Calculated properties

rev-vdW-DF2 run on bare (100)-oriented copper surface, ordered monolayer of the carboxylic acid C5H10O2 (R-COOH → RCOO* + ½ H2, R = butyl), 5.26 molecules per nm², 2 per cell (remark: this kind of calculation missed its lab check; such tilts were far too large) finished: mean chain tilt from the substrate normal = 40 °
rev-vdW-DF2 run on hydroxylated (0001) surface of α-quartz SiO₂ (geminal silanols, 9.7 OH/nm²), ordered monolayer of the silanetriol C4H12O3Si (O-H* + R-Si(OH)3 → O-Si(OH)2R* + H2O, R = butyl), 3.25 molecules per nm², 2 per cell (remark: this kind of calculation missed its lab check; such tilts were far too large; the silanes aren't cross-linked; includes a rearrangement of the surface) finished: mean chain tilt from the substrate normal = 41 °
rev-vdW-DF2 run on hydroxyl-terminated α-Al₂O₃(0001) (bridging OH, 15.3 nm⁻²), ordered monolayer of the aminosilane C15H35NSi (O-H* + R-SiMe2(NMe2) → O-SiMe2R* + HNMe2, R = undecyl), 2.04 molecules per nm², 2 per cell (remark: this kind of calculation missed its lab check; such tilts were far too large) finished: mean chain tilt from the substrate normal = 57 °
rev-vdW-DF2 run on bare Cu2O(111), ordered monolayer of the sulfonic acid C4H10O3S (R-SO3H → RSO3* + H*, R = butyl, H* on a surface anion), 4.84 molecules per nm², 3 per cell (remark: this kind of calculation missed its lab check; such tilts were far too large; a non-stoichiometric surface may be more stable; not every molecule is bonded to the surface; protons moved, so the layer isn't quite the equation's product; includes a rearrangement of the surface) finished: mean chain tilt from the substrate normal = 15.3 °